Simulation summary

formula	system	theory	remark	result
Mo(CH2CHCH2)(ads) on Mo(321)	-	rev-vdW-DF2	-	sum of net atomic Bader charges over the adsorbate -0.78 e; work function shift on adsorption at 1 adsorbate per 1.11 nm² -0.39 eV; highest harmonic wavenumber of the adsorbate 3065 cm^-1
dissociative attachment process e + AlOF2 → O⁻ + AlF2 in the gas phase	-	ωB97M-V//ωB97X-D3(BJ)	not checked against measurements	thermochemical threshold at 0 K 3.17 eV
gaseous AlCl3(CO)	name: carbonyltrichloroaluminium	binary-encounter-Bethe (BEB) theory on Hartree-Fock orbitals with an ωB97M-V threshold	not checked against measurements	total electron-impact ionization cross section at 100 eV 13.3 Å²; total electron-impact ionization cross section at 200 eV 10.5 Å²; total electron-impact ionization cross section at 500 eV 6.11 Å²; total electron-impact ionization cross section at 1000 eV 3.69 Å²
vapor-phase oxidative addition (OA) step RhCl(CO) + HI → RhHClI(CO)	-	CCSD(T)//ωB97X-D3(BJ)	the same calculation in ωB97M-V missed its lab check on activation energies; part of the path wasn't followed, so the barrier may be higher; its basis overbinds saddles with such heavy atoms, so the barrier is probably too low	transition-state enthalpy at 298 K (relative to the separated reactants, triplet path) -22.6 kJ/mol